Calculated properties

| compound | case | method | remark | theoretical mean energy of the second-lowest minority-spin Be p level in the gap (above the valence band edge) [eV] | theoretical bottom of the second-lowest minority-spin Be p level in the gap (above the valence band edge) [eV] | theoretical top of the second-lowest minority-spin Be p level in the gap (above the valence band edge) [eV] | filling of the second-lowest minority-spin Be p level in the gap [%] | share on Be of the second-lowest minority-spin Be p level in the gap [%] |
|---|---|---|---|---|---|---|---|---|
| Be-doped 4H-SiC (P6₃mc, 1.56% of C sites substituted, 7.6×10²⁰ cm⁻³) | periodic array of neutral dopants, site beside 4 Si (quasi-cubic), at the undoped r2SCAN lattice, site symmetry 3m, no spin-orbit coupling | LAK on r²SCAN geometries | not checked against measurements; another form is close in energy, and other methods may prefer it; the valence band edge is ill-defined | 1.59 | 1.37 | 1.77 | 0.0 | 26 |